Calculated properties

Formula	System	Theory	Remark	Ir 4f7/2 core-level binding energy (CLBE, Fermi-level reference, aligned to one measured peak) [eV]	Ir 4f7/2 CLS relative to the substrate component [eV]	Ir 4f7/2 BE shift from the substrate line (initial-state part only) [eV]	Ir 4f7/2 XPS shift due to final-state effects, measured from the substrate's own peak [eV]
bare Ir(111)	surface Ir atom (bonded to 9 Ir, and to Sn of the adsorbate; level with the adsorbate-free surface's top heavy atom; one of 2 alike) beside intact adsorbed Sn(NMe2)4, coverage 0.98 per nm²	r²SCAN ΔSCF on r²SCAN+rVV10 geometries	its lab check passed, but had no case like this; partly dissociated, with a bond stretched by over 18%; at best metastable, as a reacted form is lower	60.30	-0.51	-0.57	0.06